Calculated properties

Q: What does r2SCAN+rVV10 give for the reaction O-H* + SnMe(NMe2)3 → O-SnMe(NMe2)2* + HNMe2 (first ligand exchange) on α-Al2O3(0001) hydroxylated to 15.3 bridging OH/nm² (1.37 nm² cell) (remark: this method missed its lab check on barriers; includes a rearrangement after desorption)?
A: The overall ΔE‡ including the desorption step (greatest rise from any state to any that follows it) is 0.70 eV.

Task: estimate the HSE06 on r2SCAN geometries result for a Zn atom (bonded to 4 O; to 3 O without the defect; 3.90 Å from the defect) at an O vacancy holding one H (charge +1; as H on metal; the missing O was bonded to 1 In and 3 Zn; nearest metals In at 2.0 Å, Zn at 2.1 Å, Zn at 2.3 Å, Zn at 3.1 Å and Zn at 3.2 Å) in a-In-Zn-O (cation ratio In:Zn = 1:5) (remark: such values missed their lab check; a learned potential made the glass).
Answer: QCC C_Q for Zn-67 32.4 MHz

Task: estimate the RPBE + harmonic transition-state theory on rescaled r2SCAN geometries and vibrations result for B_{i} diffusion in Ni2Si (No. 62) (in the fastest direction, along [010]) (remark: not checked against measurements; most of the impurity would be trapped at vacancies, so a measured diffusivity would be lower; reaching this path from the most stable site may cost more).
Answer: log10 of the diffusion coefficient in m²/s at 100 °C -11.9, log10 of the diffusion coefficient in m²/s at 400 °C -9.6, log10 of the diffusion coefficient in m²/s at 800 °C -8.6, effective activation energy of diffusivity, −kB d(ln D)/d(1/T), at 400 °C 0.37 eV and log10 of the diffusion pre-exponential factor D0 (m²/s) at 400 °C -6.8

Task: estimate the PBEsol on HSE06 geometries result for an Ag substitutional on Zn next to a Na substitutional on Zn in OZn (charge 0, spin 1, about Cs symmetry, nucleus: Zn with 4 O at 1.95 to 2.01 Å, 3.25 Å from the atom with the most spin, mean of 2 alike) (remark: the isotropic part lacks core polarization).
Answer: a_iso(⁶⁷Zn) -4.10 MHz and ⁶⁷Zn anisotropic hyperfine constant b (A∥ = a + 2b) -0.80 MHz